Calculated properties

When nickel substituting for tungsten at the (211) twin boundary in C11b WSi₂ (0.85 nm² per solute atom) is calculated with r²SCAN (remark: not checked against measurements), the segregation energy from a substitutional site in bulk WSi2 (negative if bound) (most stable site) is -0.87 eV.